DD-PBE0 on HSE06 geometries gives W on Ga's site in wurtzite GaN (space group P63mc) (charge +2, spin 1/2, about Cs symmetry, nucleus: W with 4 N at 1.91 to 1.94 Å, part of the defect and with the most spin) (remark: transition-metal guests' couplings missed their lab check; much of the isotropic part may be the PAW potential's error; the PAW potential made test molecules' isotropic parts too large; the orbital term is left out, and may be large; the isotropic part lacks core polarization) an A_iso(¹⁸³W) of -132 MHz. PBEsol on HSE06 geometries predicts that a W-for-Ga substitution in zinc-blende GaP (charge +1, spin 1, about Td symmetry, nucleus: W with 4 P at 2.36 Å, part of the defect and with the most spin) (remark: transition-metal guests' couplings missed their lab check; much of the isotropic part may be the PAW potential's error; the PAW potential made test molecules' isotropic parts too large; the orbital term is left out, and may be large; the isotropic part lacks core polarization) has an A_iso(¹⁸³W) of -31.5 MHz. PBEsol on HSE06 geometries predicts that a W-for-Hf substitution in ferroelectric orthorhombic HfO2 (charge -3, spin 1/2, about C1 symmetry, nucleus: W with 5 O at 2.03 to 2.32 Å and 1 Hf at 2.92 Å, part of the defect and with the most spin) (remark: transition-metal guests' couplings missed their lab check; much of the isotropic part may be the PAW potential's error; the PAW potential made test molecules' isotropic parts too large; the electron may be partly the host's own; the orbital term is left out, and may be large; the isotropic part lacks core polarization) has an A_iso(¹⁸³W) of -12.7 MHz. HSE06 hybrid DFT predicts that a W-for-Ga substitution in monoclinic Ga2O3 (charge +1, spin 1, on the Ga site with 6 O at a mean 2.00 Å, about C1 symmetry, nucleus: W with 6 O at 1.95 to 2.11 Å, part of the defect and with the most spin) (remark: transition-metal guests' couplings missed their lab check; much of the isotropic part may be the PAW potential's error; the PAW potential made test molecules' isotropic parts too large; the orbital term is left out, and may be large; the isotropic part lacks core polarization; in a test radical the isotropic part was over 25% off the all-electron value) has an A_iso(¹⁸³W) of -152 MHz.